Simulation summary

When the (112̄0) surface plane of MnNbAs₂ (space group P3̄m1, trigonal) (6.8 Å thick film) is calculated with DFT (PBEsol), the γ_surf is 1.54 J/m^2.
We ran DFT (PBE) on the (010) surface plane of In₂GaSb₂As (space group Cm, monoclinic) (6.7 Å thick film) and found that its γ_surf is 0.42 J/m^2.
We ran r2SCAN meta-GGA on the (112̄0) surface plane of Cs₂O (space group R3̄m, rhombohedral) (6.4 Å thick film) (remark: doubtful: it includes the strain energy of another functional's geometry) and found that its γ_surf is 0.22 J/m^2.
When the (101) surface plane of LaFe₂P₂ (space group I4/mmm, tetragonal) (10.7 Å thick film) is calculated with PET-OMat-S (machine-learned potential), the γ_surf is 1.57 J/m^2.
When the (112̄0) surface plane of ZrVC₂ (space group R3̄m, rhombohedral) (9.3 Å thick film) is calculated with DFT-LDA (remark: doubtful: it includes the strain energy of another functional's geometry), the γ_surf is 3.27 J/m^2.
We ran DFT-LDA on the (100) surface plane of FeB-type HfSi (6.8 Å thick film) and found that its γ_surf is 2.77 J/m^2.
When the (101̄0) surface plane of TiPdGe (space group P6̄2m, hexagonal) (9.6 Å thick film) is calculated with PET-MAD-S 1.6 (machine-learned potential), the γ_surf is 1.93 J/m^2.
We ran r2SCAN+SOC on the (001) surface plane of MnP-type RhGe (12.9 Å thick film) (remark: doubtful: it includes the strain energy of another functional's geometry) and found that its γ_surf is 1.72 J/m^2.
We ran DFT-LDA on the (11-20) surface of Zr2CSn MAX phase (space group P63/mmc) (8.4 Å film) (remark: doubtful: it includes the strain energy of another functional's geometry) and found that its γ_surf is 2.20 J/m^2.
When the (10-10) surface of RuAl2 (space group P-3m1) (4.9 Å film) is calculated with DFT (PBEsol), the γ_surf is 1.70 J/m^2.
When the (112̄0) surface plane of TiNbInC (space group P6̄m2, hexagonal) (7.9 Å thick film) is calculated with PET-MAD-S 1.6 (machine-learned potential), the γ_surf is 2.35 J/m^2.
When the (112̄0) surface plane of CoCuAl₃ (space group P3m1, trigonal) (6.1 Å thick film) is calculated with MACE-MPA-0 (machine-learned potential), the γ_surf is 1.46 J/m^2.
When the (100) surface of In3P2As (space group I4/mmm) (5.9 Å film) is calculated with DFT-LDA (remark: doubtful: it includes the strain energy of another functional's geometry), the γ_surf is 0.90 J/m^2.
When the (10-10) surface of 4H-ZnS (space group P63mc) (6.7 Å film) is calculated with DFT (PBE), the γ_surf is 0.46 J/m^2.
When the (100) surface plane of Si₂CGe (space group Pmn2₁, orthorhombic) (12.4 Å thick film) is calculated with r2SCAN meta-GGA (remark: doubtful: it includes the strain energy of another functional's geometry), the γ_surf is 1.42 J/m^2.
We ran DFT (PBEsol) on the (010) surface plane of SrCaZn₄P₄ (space group C2/m, monoclinic) (6.0 Å thick film) and found that its γ_surf is 0.85 J/m^2.
When the (100) surface plane of tetragonal MgH₂ (13.5 Å thick film) is calculated with DFT (PBE), the γ_surf is 0.55 J/m^2.
We ran DFT (PBEsol) on the (100) surface plane of AgAl₆ (space group C2/m, monoclinic) (4.3 Å thick film) and found that its γ_surf is 1.16 J/m^2.
We ran DFT (PBEsol) on the (100) surface plane of ZrO₂ (space group P4₂/nmc, tetragonal) (3.6 Å thick film) and found that its γ_surf is 0.95 J/m^2. As measured, ZrO2 (tetragonal, P42/nmc) has a mean surface energy of 0.9 J/m² (nanostructure, surface enthalpy, nanocrystalline samples, area from XRD crystallite size, oxide melt solution calorimetry).
When the (112̄0) surface plane of SrIn₂As₂ (space group P6₃/mmc, hexagonal) (8.6 Å thick film) is calculated with DFT (PBE), the γ_surf is 0.61 J/m^2.
We ran DFT (PBEsol) on the (100) surface plane of Fe₃NiP₂ (space group Pmn2₁, orthorhombic) (3.5 Å thick film) and found that its γ_surf is 2.26 J/m^2.
We ran LAK on the (112̄0) surface plane of MgSnN₂ (space group P3m1, trigonal) (5.1 Å thick film) (remark: doubtful: it includes the strain energy of another functional's geometry) and found that its γ_surf is 1.53 J/m^2.
We ran DFT-LDA on the (110) surface plane of cubic CdF₂ (3.8 Å thick film) (remark: doubtful: it includes the strain energy of another functional's geometry) and found that its γ_surf is 0.71 J/m^2.
When the (112̄0) surface plane of AgAl (space group R3̄m, rhombohedral) (10.2 Å thick film) is calculated with WC (remark: doubtful: it includes the strain energy of another functional's geometry), the γ_surf is 1.01 J/m^2.
We ran r2SCAN meta-GGA on the (010) surface plane of Ti₂Ni₂GeSi (space group P2₁/m, monoclinic) (3.7 Å thick film) and found that its γ_surf is 2.21 J/m^2.
We ran rVV10 on the (101) surface plane of rutile-type SiO₂ (9.0 Å thick film) (remark: doubtful: it includes the strain energy of another functional's geometry) and found that its γ_surf is 2.14 J/m^2. As measured, SiO2 (phase not stated) has a mean surface energy of 0.287 J/m² (surface free energy in vacuo).
We ran RPBE on the (010) surface of TiTaSi4 (space group P21/m) (5.3 Å film) (remark: doubtful: it includes the strain energy of another functional's geometry) and found that its γ_surf is 1.36 J/m^2.
When the (100) surface plane of GeSiO₄ (space group Cmmm, orthorhombic) (12.3 Å thick film) is calculated with DFT (PBEsol) (remark: doubtful: it includes the strain energy of another functional's geometry), the γ_surf is 1.27 J/m^2.
When the (112̄0) surface plane of Al₃BAs₄ (space group R3m, rhombohedral) (9.6 Å thick film) is calculated with DFT-LDA, the γ_surf is 0.72 J/m^2.
When the (112̄0) surface plane of Y₃In₂N₅ (space group R3̄m, rhombohedral) (3.4 Å thick film) is calculated with DFT-LDA (remark: doubtful: it includes the strain energy of another functional's geometry), the γ_surf is 1.72 J/m^2.
We ran r2SCAN meta-GGA on the (110) surface plane of YHg (space group Pm3̄m, cubic) (13.0 Å thick film) and found that its γ_surf is 1.00 J/m^2.
When the (010) surface plane of monoclinic KO₃Cl (space group P2₁/m, monoclinic) (8.4 Å thick film) is calculated with PET-MAD-S 1.6 (machine-learned potential), the γ_surf is 0.24 J/m^2.